Computed values

- CH3CH2OH* → CH3CHOH* + H* reaction on toluene-precovered (1.1 toluene/nm²) Mo(110), 1.75 nm² cell: harmonic transition-state theory on RPBE//rev-vdW-DF2 (remark: any barrier to entering the layer is left out) common logarithm of the reaction probability per surface collision from the gas phase at 300 °C, layer blocking not included -9.9
- Pt(111) (clean surface), C atom (in C12H9Co2O6; bonded to O and Co; one of 2 alike) of reacted dicobalt hexacarbonyl tert-butylacetylene (split into C12H9Co2O6 (on Pt) and H (on Pt)), coverage 0.94 per nm²: r2SCAN+rVV10 (remark: other products may be lower) C–O bond length 1.14 Å, C–Co bond length 1.73 Å, perpendicular height above the outermost heavy atom of the adsorbate-free substrate 3.9 Å
- aqueous [Cu(C10H8N2)(H2O)2]⁺, distorted tetrahedral, singlet, ligand bound by 2 ring N; ligand, in any protonation state: 2,2′-bipyridine: B3LYP-D4/C-PCM with no outer waters r(O–H) for the most positive H 0.970 Å, zero-point energy correction 544.0 kJ mol⁻¹, CN(Cu) 4
- bare m-HfO2(-111) surface, F atom (in F4W; bonded to W, and to Hf of the surface; F-W 2.02 Å, F-surface Hf 2.17 Å) of the adsorbed product of the step WF5* → WF4* + F* (earlier: WF6 dissociates at its bond to F), coverage 0.76 per nm²: r2SCAN on r2SCAN+rVV10 geometries (remark: the product may have lower forms) Bader charge on F in the ground state -0.71 e, net Bader charge of the core-ionized fluorine atom, core-hole charge included 0.00 e, Bader electrons gained by the adsorbate upon core-hole creation (overestimates the charge transfer) 0.29
- tetragonal MoSi2 (molybdenum disilicide) [I4/mmm, no. 139], Sb on the Si site: RPBE on r2SCAN geometries (remark: not checked against measurements; may not be converged with the cell's size) solution energy of Sb relative to bulk Sb and bulk Si 2.24 eV
- zircon (ZrSiO4), La on the Zr site, charge +1, spin 1, about C1 symmetry, nucleus: La with 8 O at 2.30 to 2.60 Å, part of the defect, 4.86 Å from the atom with the most spin: HSE06 hybrid DFT (remark: the defect's images may have set the spin's place; the isotropic part lacks core polarization) A_iso(¹³⁹La) -3.10 MHz, anisotropic ¹³⁹La hyperfine coupling constant b (A∥ = a + 2b) 8.67 MHz
- substitutional Ge_(1−x)Ti_x (Fd-3m, x = 3.12%, [Ti] = 1.4×10²¹ cm⁻³), periodic array of neutral dopants, at the undoped r2SCAN lattice, no spin-orbit coupling, conduction band edge taken at L: TASK on r2SCAN geometries (remark: not checked against measurements) mean height above the valence-band top of the Ti d level resonant with the conduction band 1.35 eV, lower edge of the resonant Ti d level in the CB with respect to the VBM 0.87 eV, maximum energy of the Ti d band within the conduction band (VBM = 0) 1.93 eV, Ti d-level filling in the conduction band 0.0 %, fraction of the conduction-band Ti d level localized on Ti 64 %
- cyclo[C(CHCO)CHCHCHCH] adsorbed on Rh(100): RPBE//rev-vdW-DF2 (remark: the same calculation in rev-vdW-DF2 missed its lab check) formation energy relative to H2O(g), CH4(g) and H2(g) 8.73 eV
- Si vacancy with added H near the interface of SiO2 on Si(001) (model 3), 3.4 Å into the Si from interface 1: HISS (remark: one site in one model; a nearby site is lower; a lower state of another sort isn't counted; includes a wider rearrangement of the stack; its rebonding leaves an atom further out short of a bond; not checked against measurements) passivation reaction energy ΔE_r (products minus reactants, H2 molecules as the atom reservoir, E_F at mid-gap of Si) -0.83 eV
- rock-salt PbSe [Fm-3m], interstitial Li, with the pure elements as reservoirs: rev-vdW-DF2 with HSE06 band edges (remark: a lower state may be missing; not checked against measurements) energy of defect formation with the Fermi level at the gap centre -0.82 eV, energetically most favorable charge state, Fermi level halfway between VBM and CBM 1 e
- gas-phase dissociation S(NEtMe)2 → S(NEtMe) + NEtMe: r2SCAN-D4//ωB97X-D3(BJ) (remark: not checked against measurements) bond dissociation energy at 0 K 1.73 eV
- H-covered diamond(111), neutral N atom on C's site, 0.88 nm² cell: HSE06-D3(BJ)//r2SCAN+rVV10 (remark: r2SCAN+rVV10 missed its lab check; a carrier lies partly on the slab's underside; a state is metallic, and so sensitive to the k-mesh; includes a rearrangement of the surface; its electronic state is in doubt; may include the trapping of the dopant's carrier) segregation energy from the eighth atomic layer to the second atomic layer (negative if favourable) -0.21 eV, segregation energy from the eighth atomic layer to the third atomic layer (negative if favourable) -0.58 eV